First-principles data

* MoO2Cl2 adsorbed on fluorinated MgO(111), with 13.1 bridging F per nm², coverage 1.09 per nm², intact: r2SCAN+rVV10 shortest non-bonded adsorbate Mo to surface F distance 3.28 Å, largest Δd(Mo-O) on adsorption 0.003 Å, largest Δd(Mo-Cl) on adsorption 0.000 Å